DFT results

crystal; symmetry; case; functional; remark; result
elemental silicon (Si); Fd-3m, cubic; Si-site Co impurity at the Frank partial bounding an extrinsic stacking fault, Burgers vector 1/3⟨111⟩, line along ⟨110⟩, fault plane (111), core structure: 5/7 ring, with every atom fourfold, one defect per 15.4 Å of line; DFT-r2SCAN; -; "d_NN(Co), bulk, q = -1 2.25 Å; q_Löwdin(Co), bulk, defect charge -1 0.56 e; Hirshfeld moment on the Co atom in the bulk crystal (q = -1) 1.36 μ_B"
added Co atom in a-Al2O3; -; defect charge 0, energetically preferred site of each cell, arithmetic mean over cells; DFT-r2SCAN; "this method missed its lab check; a learned potential made the glass"; shortest Co–X distance (X = any atom) 1.92 Å